## GeSiO₄ [P2₁], with the lattice vectors of SnSiO₄
HSE06@PBE results
theoretical min. direct gap: 5.809 eV

## LaY₃O₆ [Cm], +1.6% [001] uniaxial strain, lateral dimensions fixed
LDA results
theoretical min. direct gap: 4.058 eV